(CH3)2NNH2* → CH3N(CH2)NH2* + H* step on the (0001) facet of Ru precovered with 1.3 DMBD per nm², 1.59 nm² cell, dmbd: 2,3-dimethylbutadiene by harmonic transition-state theory on r2SCAN+rVV10//rev-vdW-DF2 (remark: the same calculation in rev-vdW-DF2 missed its lab check on clean surfaces' barriers; may be too fast, as any rise to the separated fragments isn't counted) -> log10 k_f(200 °C) in s⁻¹ 7.3, log10 k_f(300 °C) in s⁻¹ 8.3, log10 k_f(400 °C) in s⁻¹ 8.9